Simulation summary

| formula | case | theory | result |
|---|---|---|---|
| isolated system of one neutral zinc atom and one neutral germanium atom | lowest-energy electronic state found | scalar-relativistic r²SCAN | energy separation of the two lowest-lying electronic configurations found at an internuclear distance of 0.35 Å 0.25 eV; energy separation of the two lowest-lying electronic configurations found at an internuclear distance of 0.4 Å 0.78 eV; energy separation of the two lowest-lying electronic configurations found at an internuclear distance of 0.45 Å 0.13 eV; energy separation of the two lowest-lying electronic configurations found at an internuclear distance of 0.5 Å 0.33 eV; energy separation of the two lowest-lying electronic configurations found at an internuclear distance of 0.9 Å 0.52 eV; energy separation of the two lowest-lying electronic configurations found at an internuclear distance of 1 Å 0.37 eV |
| isolated system of one neutral boron atom and one neutral cesium atom | lowest-energy electronic state found | scalar-relativistic r²SCAN | energy separation of the two lowest-lying electronic configurations found at an internuclear distance of 2.4 Å 0.72 eV |
| isolated system of one neutral manganese atom and one neutral arsenic atom | lowest-energy electronic state found | scalar-relativistic r²SCAN | energy separation of the two lowest-lying electronic configurations found at an internuclear distance of 1.2 Å 0.17 eV; energy separation of the two lowest-lying electronic configurations found at an internuclear distance of 1.3 Å 0.04 eV; energy separation of the two lowest-lying electronic configurations found at an internuclear distance of 1.4 Å 0.01 eV; energy separation of the two lowest-lying electronic configurations found at an internuclear distance of 1.5 Å 0.04 eV; energy separation of the two lowest-lying electronic configurations found at an internuclear distance of 1.6 Å 0.15 eV; energy separation of the two lowest-lying electronic configurations found at an internuclear distance of 1.8 Å 0.41 eV |
| an isolated pair of neutral Nb and I atoms | lowest electronic state found | scalar-relativistic r²SCAN | energy separation of the two lowest-lying electronic configurations found at an internuclear distance of 1.4 Å 0.09 eV; energy separation of the two lowest-lying electronic configurations found at an internuclear distance of 1.5 Å 0.32 eV; energy separation of the two lowest-lying electronic configurations found at an internuclear distance of 1.6 Å 0.28 eV; energy separation of the two lowest-lying electronic configurations found at an internuclear distance of 1.8 Å 0.05 eV; energy separation of the two lowest-lying electronic configurations found at an internuclear distance of 2 Å 0.46 eV; energy separation of the two lowest-lying electronic configurations found at an internuclear distance of 2.2 Å 0.37 eV |
| isolated system of one neutral nickel atom and one neutral germanium atom | lowest-energy electronic state found | scalar-relativistic r²SCAN | energy separation of the two lowest-lying electronic configurations found at an internuclear distance of 0.25 Å 0.21 eV; energy separation of the two lowest-lying electronic configurations found at an internuclear distance of 0.3 Å 0.21 eV; energy separation of the two lowest-lying electronic configurations found at an internuclear distance of 0.35 Å 0.66 eV; energy separation of the two lowest-lying electronic configurations found at an internuclear distance of 0.4 Å 0.09 eV; energy separation of the two lowest-lying electronic configurations found at an internuclear distance of 0.45 Å 0.13 eV; energy separation of the two lowest-lying electronic configurations found at an internuclear distance of 0.5 Å 0.45 eV |
| an isolated pair of neutral Ca and Ge atoms | lowest electronic state found | scalar-relativistic r²SCAN | energy separation of the two lowest-lying electronic configurations found at an internuclear distance of 0.5 Å 0.26 eV; energy separation of the two lowest-lying electronic configurations found at an internuclear distance of 0.8 Å 0.60 eV; energy separation of the two lowest-lying electronic configurations found at an internuclear distance of 0.9 Å 0.15 eV; energy separation of the two lowest-lying electronic configurations found at an internuclear distance of 1 Å 0.92 eV; energy separation of the two lowest-lying electronic configurations found at an internuclear distance of 1.8 Å 0.44 eV; energy separation of the two lowest-lying electronic configurations found at an internuclear distance of 2 Å 0.29 eV |
| isolated system of one neutral carbon atom and one neutral tungsten atom | lowest-energy electronic state found | scalar-relativistic r²SCAN | energy separation of the two lowest-lying electronic configurations found at an internuclear distance of 1.2 Å 0.01 eV; energy separation of the two lowest-lying electronic configurations found at an internuclear distance of 1.3 Å 0.34 eV; energy separation of the two lowest-lying electronic configurations found at an internuclear distance of 1.4 Å 0.31 eV; energy separation of the two lowest-lying electronic configurations found at an internuclear distance of 1.5 Å 0.27 eV |
| an isolated pair of neutral Ti and Bi atoms | lowest electronic state found | scalar-relativistic r²SCAN | energy separation of the two lowest-lying electronic configurations found at an internuclear distance of 0.3 Å 0.34 eV; energy separation of the two lowest-lying electronic configurations found at an internuclear distance of 0.6 Å 0.90 eV; energy separation of the two lowest-lying electronic configurations found at an internuclear distance of 0.8 Å 0.82 eV; energy separation of the two lowest-lying electronic configurations found at an internuclear distance of 0.9 Å 0.50 eV; energy separation of the two lowest-lying electronic configurations found at an internuclear distance of 1.1 Å 0.90 eV; energy separation of the two lowest-lying electronic configurations found at an internuclear distance of 1.2 Å 0.37 eV |
| isolated system of one neutral sodium atom and one neutral krypton atom | lowest-energy electronic state found | scalar-relativistic r²SCAN | energy separation of the two lowest-lying electronic configurations found at an internuclear distance of 0.25 Å 0.97 eV; energy separation of the two lowest-lying electronic configurations found at an internuclear distance of 0.3 Å 0.19 eV; energy separation of the two lowest-lying electronic configurations found at an internuclear distance of 0.35 Å 0.99 eV; energy separation of the two lowest-lying electronic configurations found at an internuclear distance of 0.6 Å 0.74 eV; energy separation of the two lowest-lying electronic configurations found at an internuclear distance of 0.7 Å 0.27 eV; energy separation of the two lowest-lying electronic configurations found at an internuclear distance of 0.8 Å 0.75 eV |
| an isolated pair of neutral Mn and Au atoms | lowest electronic state found | scalar-relativistic r²SCAN | energy separation of the two lowest-lying electronic configurations found at an internuclear distance of 0.4 Å 0.36 eV; energy separation of the two lowest-lying electronic configurations found at an internuclear distance of 0.45 Å 0.13 eV; energy separation of the two lowest-lying electronic configurations found at an internuclear distance of 0.5 Å 0.03 eV; energy separation of the two lowest-lying electronic configurations found at an internuclear distance of 0.6 Å 0.76 eV; energy separation of the two lowest-lying electronic configurations found at an internuclear distance of 1 Å 0.76 eV; energy separation of the two lowest-lying electronic configurations found at an internuclear distance of 1.1 Å 0.33 eV |
| isolated system of one neutral molybdenum atom and one neutral osmium atom | lowest-energy electronic state found | scalar-relativistic r²SCAN | energy separation of the two lowest-lying electronic configurations found at an internuclear distance of 0.35 Å 0.63 eV; energy separation of the two lowest-lying electronic configurations found at an internuclear distance of 0.4 Å 0.24 eV; energy separation of the two lowest-lying electronic configurations found at an internuclear distance of 0.45 Å 0.37 eV; energy separation of the two lowest-lying electronic configurations found at an internuclear distance of 0.5 Å 0.32 eV; energy separation of the two lowest-lying electronic configurations found at an internuclear distance of 0.6 Å 0.09 eV; energy separation of the two lowest-lying electronic configurations found at an internuclear distance of 0.7 Å 0.56 eV |
| isolated system of one neutral indium atom and one neutral rhenium atom | lowest-energy electronic state found | scalar-relativistic r²SCAN | energy separation of the two lowest-lying electronic configurations found at an internuclear distance of 1 Å 0.30 eV; energy separation of the two lowest-lying electronic configurations found at an internuclear distance of 1.1 Å 0.32 eV; energy separation of the two lowest-lying electronic configurations found at an internuclear distance of 1.2 Å 0.11 eV; energy separation of the two lowest-lying electronic configurations found at an internuclear distance of 1.3 Å 0.08 eV; energy separation of the two lowest-lying electronic configurations found at an internuclear distance of 1.4 Å 0.65 eV; energy separation of the two lowest-lying electronic configurations found at an internuclear distance of 1.5 Å 0.47 eV |
| an isolated pair of neutral Al and Sr atoms | lowest electronic state found | scalar-relativistic r²SCAN | energy separation of the two lowest-lying electronic configurations found at an internuclear distance of 1.2 Å 0.19 eV; energy separation of the two lowest-lying electronic configurations found at an internuclear distance of 1.3 Å 0.53 eV; energy separation of the two lowest-lying electronic configurations found at an internuclear distance of 1.4 Å 0.56 eV; energy separation of the two lowest-lying electronic configurations found at an internuclear distance of 1.5 Å 0.49 eV; energy separation of the two lowest-lying electronic configurations found at an internuclear distance of 1.6 Å 0.38 eV; energy separation of the two lowest-lying electronic configurations found at an internuclear distance of 1.8 Å 0.08 eV |
| isolated system of one neutral potassium atom and one neutral chromium atom | lowest-energy electronic state found | scalar-relativistic r²SCAN | energy separation of the two lowest-lying electronic configurations found at an internuclear distance of 2.4 Å 0.78 eV; energy separation of the two lowest-lying electronic configurations found at an internuclear distance of 2.6 Å 0.70 eV; energy separation of the two lowest-lying electronic configurations found at an internuclear distance of 2.8 Å 0.64 eV |
| an isolated pair of neutral Ca and Bi atoms | lowest electronic state found | scalar-relativistic r²SCAN | energy separation of the two lowest-lying electronic configurations found at an internuclear distance of 0.9 Å 0.22 eV; energy separation of the two lowest-lying electronic configurations found at an internuclear distance of 1 Å 0.75 eV; energy separation of the two lowest-lying electronic configurations found at an internuclear distance of 1.3 Å 0.27 eV; energy separation of the two lowest-lying electronic configurations found at an internuclear distance of 1.4 Å 0.48 eV; energy separation of the two lowest-lying electronic configurations found at an internuclear distance of 2.2 Å 0.36 eV; energy separation of the two lowest-lying electronic configurations found at an internuclear distance of 2.4 Å 0.19 eV |
| an isolated pair of neutral Ag and Pt atoms | lowest electronic state found | scalar-relativistic r²SCAN | energy separation of the two lowest-lying electronic configurations found at an internuclear distance of 1.8 Å 0.37 eV; energy separation of the two lowest-lying electronic configurations found at an internuclear distance of 2 Å 0.21 eV; energy separation of the two lowest-lying electronic configurations found at an internuclear distance of 2.2 Å 0.06 eV; energy separation of the two lowest-lying electronic configurations found at an internuclear distance of 2.4 Å 0.09 eV |
| isolated system of one neutral boron atom and one neutral neon atom | lowest-energy electronic state found | scalar-relativistic r²SCAN | energy separation of the two lowest-lying electronic configurations found at an internuclear distance of 2.6 Å 0.19 eV |
| an isolated pair of neutral O and Ga atoms | lowest electronic state found | scalar-relativistic r²SCAN | energy separation of the two lowest-lying electronic configurations found at an internuclear distance of 0.125 Å 0.52 eV; energy separation of the two lowest-lying electronic configurations found at an internuclear distance of 0.15 Å 0.12 eV; energy separation of the two lowest-lying electronic configurations found at an internuclear distance of 0.2 Å 0.36 eV; energy separation of the two lowest-lying electronic configurations found at an internuclear distance of 0.25 Å 0.51 eV; energy separation of the two lowest-lying electronic configurations found at an internuclear distance of 0.3 Å 0.77 eV; energy separation of the two lowest-lying electronic configurations found at an internuclear distance of 0.6 Å 0.49 eV |
| isolated system of one neutral carbon atom and one neutral antimony atom | lowest-energy electronic state found | scalar-relativistic r²SCAN | energy separation of the two lowest-lying electronic configurations found at an internuclear distance of 0.4 Å 0.56 eV; energy separation of the two lowest-lying electronic configurations found at an internuclear distance of 0.7 Å 0.12 eV; energy separation of the two lowest-lying electronic configurations found at an internuclear distance of 0.8 Å 0.30 eV; energy separation of the two lowest-lying electronic configurations found at an internuclear distance of 0.9 Å 0.09 eV; energy separation of the two lowest-lying electronic configurations found at an internuclear distance of 1 Å 0.92 eV; energy separation of the two lowest-lying electronic configurations found at an internuclear distance of 1.8 Å 0.97 eV |
| isolated system of one neutral argon atom and one neutral barium atom | lowest-energy electronic state found | scalar-relativistic r²SCAN | energy separation of the two lowest-lying electronic configurations found at an internuclear distance of 3.25 Å 0.43 eV; energy separation of the two lowest-lying electronic configurations found at an internuclear distance of 3.5 Å 0.45 eV; energy separation of the two lowest-lying electronic configurations found at an internuclear distance of 3.75 Å 0.46 eV; energy separation of the two lowest-lying electronic configurations found at an internuclear distance of 4 Å 0.47 eV |
| an isolated pair of neutral Ge and Bi atoms | lowest electronic state found | scalar-relativistic r²SCAN | energy separation of the two lowest-lying electronic configurations found at an internuclear distance of 0.35 Å 0.49 eV; energy separation of the two lowest-lying electronic configurations found at an internuclear distance of 0.4 Å 0.64 eV; energy separation of the two lowest-lying electronic configurations found at an internuclear distance of 0.5 Å 0.32 eV; energy separation of the two lowest-lying electronic configurations found at an internuclear distance of 0.6 Å 0.04 eV; energy separation of the two lowest-lying electronic configurations found at an internuclear distance of 0.7 Å 0.53 eV; energy separation of the two lowest-lying electronic configurations found at an internuclear distance of 2 Å 0.97 eV |
| isolated system of one neutral titanium atom and one neutral cadmium atom | lowest-energy electronic state found | scalar-relativistic r²SCAN | energy separation of the two lowest-lying electronic configurations found at an internuclear distance of 2.2 Å 0.36 eV; energy separation of the two lowest-lying electronic configurations found at an internuclear distance of 2.4 Å 0.23 eV; energy separation of the two lowest-lying electronic configurations found at an internuclear distance of 2.6 Å 0.15 eV |
| isolated system of one neutral strontium atom and one neutral iridium atom | lowest-energy electronic state found | scalar-relativistic r²SCAN | energy separation of the two lowest-lying electronic configurations found at an internuclear distance of 2 Å 0.39 eV |
| an isolated pair of neutral Mo and Tl atoms | lowest electronic state found | scalar-relativistic r²SCAN | energy separation of the two lowest-lying electronic configurations found at an internuclear distance of 1 Å 0.37 eV; energy separation of the two lowest-lying electronic configurations found at an internuclear distance of 1.1 Å 0.25 eV; energy separation of the two lowest-lying electronic configurations found at an internuclear distance of 1.2 Å 0.19 eV; energy separation of the two lowest-lying electronic configurations found at an internuclear distance of 1.3 Å 0.29 eV; energy separation of the two lowest-lying electronic configurations found at an internuclear distance of 1.4 Å 0.04 eV; energy separation of the two lowest-lying electronic configurations found at an internuclear distance of 1.5 Å 0.56 eV |
| isolated system of one neutral niobium atom and one neutral mercury atom | lowest-energy electronic state found | scalar-relativistic r²SCAN | energy separation of the two lowest-lying electronic configurations found at an internuclear distance of 0.9 Å 0.05 eV; energy separation of the two lowest-lying electronic configurations found at an internuclear distance of 1 Å 0.24 eV; energy separation of the two lowest-lying electronic configurations found at an internuclear distance of 1.1 Å 0.38 eV; energy separation of the two lowest-lying electronic configurations found at an internuclear distance of 1.2 Å 0.43 eV; energy separation of the two lowest-lying electronic configurations found at an internuclear distance of 1.3 Å 0.62 eV; energy separation of the two lowest-lying electronic configurations found at an internuclear distance of 1.4 Å 0.93 eV |
| isolated system of one neutral yttrium atom and one neutral iodine atom | lowest-energy electronic state found | scalar-relativistic r²SCAN | energy separation of the two lowest-lying electronic configurations found at an internuclear distance of 2.2 Å 0.24 eV; energy separation of the two lowest-lying electronic configurations found at an internuclear distance of 2.4 Å 0.14 eV |
| isolated system of one neutral fluorine atom and one neutral iron atom | lowest-energy electronic state found | scalar-relativistic r²SCAN | energy separation of the two lowest-lying electronic configurations found at an internuclear distance of 0.15 Å 0.78 eV; energy separation of the two lowest-lying electronic configurations found at an internuclear distance of 0.2 Å 0.94 eV; energy separation of the two lowest-lying electronic configurations found at an internuclear distance of 0.3 Å 0.84 eV; energy separation of the two lowest-lying electronic configurations found at an internuclear distance of 0.4 Å 0.30 eV; energy separation of the two lowest-lying electronic configurations found at an internuclear distance of 0.45 Å 0.61 eV; energy separation of the two lowest-lying electronic configurations found at an internuclear distance of 0.5 Å 0.82 eV |
| isolated system of one neutral lithium atom and one neutral tantalum atom | lowest-energy electronic state found | scalar-relativistic r²SCAN | energy separation of the two lowest-lying electronic configurations found at an internuclear distance of 0.125 Å 0.01 eV; energy separation of the two lowest-lying electronic configurations found at an internuclear distance of 0.15 Å 0.03 eV; energy separation of the two lowest-lying electronic configurations found at an internuclear distance of 0.2 Å 0.04 eV; energy separation of the two lowest-lying electronic configurations found at an internuclear distance of 0.25 Å 0.05 eV; energy separation of the two lowest-lying electronic configurations found at an internuclear distance of 0.3 Å 0.12 eV; energy separation of the two lowest-lying electronic configurations found at an internuclear distance of 0.35 Å 0.07 eV |
| isolated system of one neutral phosphorus atom and one neutral zinc atom | lowest-energy electronic state found | scalar-relativistic r²SCAN | energy separation of the two lowest-lying electronic configurations found at an internuclear distance of 0.3 Å 0.85 eV; energy separation of the two lowest-lying electronic configurations found at an internuclear distance of 0.4 Å 0.59 eV; energy separation of the two lowest-lying electronic configurations found at an internuclear distance of 0.45 Å 0.20 eV; energy separation of the two lowest-lying electronic configurations found at an internuclear distance of 0.9 Å 0.66 eV; energy separation of the two lowest-lying electronic configurations found at an internuclear distance of 1 Å 0.14 eV; energy separation of the two lowest-lying electronic configurations found at an internuclear distance of 1.1 Å 0.30 eV |
| pair of neutral Mn atoms in vacuum | lowest-energy electronic state found | scalar-relativistic r²SCAN | energy separation of the two lowest-lying electronic configurations found at an internuclear distance of 0.9 Å 0.04 eV; energy separation of the two lowest-lying electronic configurations found at an internuclear distance of 1 Å 0.05 eV; energy separation of the two lowest-lying electronic configurations found at an internuclear distance of 1.1 Å 0.31 eV; energy separation of the two lowest-lying electronic configurations found at an internuclear distance of 1.2 Å 0.58 eV; energy separation of the two lowest-lying electronic configurations found at an internuclear distance of 1.3 Å 0.74 eV; energy separation of the two lowest-lying electronic configurations found at an internuclear distance of 1.4 Å 0.70 eV |
| an isolated pair of neutral W and Au atoms | lowest electronic state found | scalar-relativistic r²SCAN | energy separation of the two lowest-lying electronic configurations found at an internuclear distance of 1.8 Å 0.66 eV; energy separation of the two lowest-lying electronic configurations found at an internuclear distance of 2 Å 0.91 eV; energy separation of the two lowest-lying electronic configurations found at an internuclear distance of 2.2 Å 0.84 eV; energy separation of the two lowest-lying electronic configurations found at an internuclear distance of 2.4 Å 0.80 eV |
| isolated system of one neutral calcium atom and one neutral tellurium atom | lowest-energy electronic state found | scalar-relativistic r²SCAN | energy separation of the two lowest-lying electronic configurations found at an internuclear distance of 0.3 Å 0.08 eV; energy separation of the two lowest-lying electronic configurations found at an internuclear distance of 0.35 Å 0.02 eV; energy separation of the two lowest-lying electronic configurations found at an internuclear distance of 0.4 Å 0.80 eV; energy separation of the two lowest-lying electronic configurations found at an internuclear distance of 0.5 Å 0.17 eV; energy separation of the two lowest-lying electronic configurations found at an internuclear distance of 0.8 Å 0.53 eV; energy separation of the two lowest-lying electronic configurations found at an internuclear distance of 0.9 Å 0.90 eV |